First-principles data

ZnO, Al replacing Zn complexed with a Zn vacancy, charge 0, spin 1/2, about C1 symmetry, nucleus: Zn with 4 O at 1.94 to 2.00 Å, 2.0 Å from the atom with the most spin by r2SCAN on HSE06 geometries (remark: the isotropic part lacks core polarization) → isotropic hyperfine coupling constant of ⁶⁷Zn -19.3 MHz, ⁶⁷Zn dipolar hyperfine coupling T (A∥ = a_iso + 2T) -2.23 MHz
InGaZnO4 (P2/m), interstitial F atom complexed with an interstitial F atom, Ga and Zn ordered in rows, charge -1, spin 1/2, about Cs symmetry, nucleus: Zn with 6 O at 2.00 to 2.29 Å, 2.24 Å from the atom with the most spin by DD-PBE0 on HSE06 geometries (remark: this charge is never the stable one; the isotropic part lacks core polarization) → isotropic hyperfine coupling constant of ⁶⁷Zn -21.3 MHz, ⁶⁷Zn dipolar hyperfine coupling T (A∥ = a_iso + 2T) -1.58 MHz